DFT results

PbSn3O4, Cu-for-Pb substitution in a sheet, 1 in every 4 substituted | GGA-PBEsol | ΔE_sub 1.42 eV
HfSi4C5 (space group I-4), (100) surface, 7.1 Å film | LDA | ionization energy 5.40 eV
In2SeS (space group P3m1, No. 156) | HSE06@PBE | theoretical E_gap 1.16 eV
Sr3Zn6As2PSb3 (space group P31m, No. 157) | PET-OMAD-S (machine-learned potential) | polycrystalline shear modulus in the Voigt-Reuss-Hill approximation 20.93 GPa | E_VRH 55.50 GPa | maximum zone-centre vibrational frequency of the computational cell 245.3 1/cm | enthalpy of mixing ΔH_mix from the P3m1 end members SrZn2AsSb and SrZn2PSb -0.486 meV atom⁻¹ | Poisson's ratio (Voigt–Reuss–Hill average) 0.326 | longitudinal wave velocity of the polycrystalline aggregate 3.799 km s⁻¹